C (carbon) (space group Fd-3m), Ba substitutional, defects of charge -2 at 1×10²⁰ cm⁻³, 300 K, single-mode relaxation time approximation, no scattering by free electrons or holes by HSE06 (partly with r²SCAN force constants) + T-matrix and Boltzmann transport (remark: the same calculation in r2SCAN missed its lab check on dopants that give free carriers; from a small supercell, whose images affect the defect strongly) → frequency at which the cumulative κL reaches 50% of its total 12 THz, phonon MFP at 50% thermal conductivity accumulation 150 nm